DFT results

When vapor-phase SnCl(OH)2 splitting into neutral SnCl(OH) and OH fragments is calculated with CCSD(T)//ωB97X-D3(BJ) (remark: not checked against measurements), the dissociation energy at 0 K is 1.76 eV.
We ran r2SCAN-D4//ωB97X-D3(BJ) on the gas-phase dissociation Ti(NHMe)(OMe)3 → Ti(OMe)3 + NHMe (remark: not checked against measurements) and found that its dissociation energy at 0 K is 3.21 eV.
We ran PBE0-D3(BJ)//ωB97X-D3(BJ) on the gas-phase dissociation SiH2BrI → SiHBrI + H (remark: not checked against measurements) and found that its dissociation energy at 0 K is 3.53 eV.
We ran B2GP-PLYP-D3(BJ)//ωB97X-D3(BJ) on the gas-phase dissociation WCp2H → WCpH + Cp (remark: not checked against measurements) and found that its dissociation energy at 0 K is 5.64 eV.